hydroxyl-terminated bixbyite In2O3(111) with 3.4 bridging OH groups per square nanometer, surface In atom (bonded to 5 O; 1.3 Å below the adsorbate-free surface's top heavy atom) beside the adsorbed product of the step O-H* + ZrCp(NMe2)3 → O-Zr(C5H5)(NMe2)2* + HNMe2, θ = 0.56 nm⁻² / PBEsol ΔSCF on r2SCAN+rVV10 geometries (remark: its lab check passed, but had no case like this; its calibration, in a metal, may not carry over; the product may have lower forms) / In 3d5/2 core-level binding energy (CLBE, from the surface's pre-adsorption vacuum level, aligned to one measured peak) 448.34 eV